Simulation summary

When chalcopyrite zinc germanium arsenide (I$\bar{4}$2d, tetragonal) (at a pressure of 1 GPa) is calculated with PBEsol (remark: doubtful: the gap is so narrow that the bands may be inverted), the mean electron effective mass is 0.02 m_e.
We ran rev-vdW-DF2 on SbAs7O12 (P1) and found that its volume is 15.2 Å³/atom.
When hexagonal HfRuGe (P$\bar{6}$m2, hexagonal) is calculated with PBEsol+DMFT, the largest lasting moment of a d shell in the paramagnet is 0.012 μB, the largest instantaneous moment of a d shell is 1.473 μB and the mass enhancement of the quasiparticles is 1.060.
When monoclinic ordered Mo$_{0.5}$W$_{0.5}$Pt$_2$ (C2/m, monoclinic) is calculated with HSE06, the computed band gap is 0.00 eV.